Calculated properties

r2SCAN gives the (102) tetragonal RhTcV$_{6}$ surface (space group I4/mmm) a work function of 4.01 eV.
r2SCAN predicts that CaZr2O2 (space group R-3m) has a magnetic moment of 0.00 μB per atom.
r2SCAN predicts that orthorhombic ZrCuRbS$_{3}$ (space group Pnma) has a formation energy of -1.48 eV per atom.
r2SCAN predicts that rhombohedral Ta$_{4}$TiN$_{5}$ (space group R$\bar{3}$m) has a formation energy of -1.45 eV per atom.
r²SCAN+rVV10 predicts that the (010) monoclinic Mn$_{2}$Bi$_{3}$SbS$_{8}$ surface (space group Cm) has a surface energy of 0.63 J/m².
r²SCAN+rVV10 predicts that triclinic In$_{2}$SCl$_{4}$ (space group P$\bar{1}$) has a density of 3.76 g/cm³, an energy above competing phases of 8 meV/atom and a cohesive energy of 3.24 eV/atom.
r2SCAN gives the (221) cubic NiCo$_{3}$ surface (space group Pm$\bar{3}$m) a surface energy of 2.58 J/m².
r2SCAN gives Sc2Ni21B6 (space group Fm-3m) a density of 8.04 g/cm³, an energy above competing phases of -12 meV/atom, a cohesive energy of 5.29 eV/atom and a states at Fermi level of 0.51 per eV per atom.
Measurements on WSi2 (P6222) find a density of 10.12 g/cm³ (CrSi2 type (C40), X-ray density). r²SCAN+rVV10 gives hexagonal WSi2 (space group P6222) a density of 10.01 g/cm³ and a cohesive energy of 6.27 eV/atom.
Measurements on LiAsO3 (C2/c) find a density of 3.66 g/cm³ (single crystal, pycnometry). r²SCAN+rVV10 gives ilmenite-type LiAsO3 (space group R-3) a density of 4.60 g/cm³, an energy above competing phases of -63 meV/atom and a cohesive energy of 4.40 eV/atom.
r2SCAN predicts that Mg9W12(OH)2S24Cl16 (space group P3) has a formation energy of -1.44 eV per atom.
the study of adsorption in HSE06 (starting from r²SCAN's structures) gives the (100) surface of Sc2Ga4O9 (space group C2/m) (remark: at this coverage) an adsorption energy of H by HSE06 of 1.12 eV.